Computed values

compound, symmetry, case, theory, ionization potential (IP) [eV]
TlAgTe, Pnma, "(100) surface, ending in Te over Ag, from the bulk band edges", r2SCAN+rVV10, 5.06
monoclinic GdTa3O9(10-1), P2_1/m, "outermost layer 2 O, subsurface Gd and O, from the bulk band edges", HSE, 7.05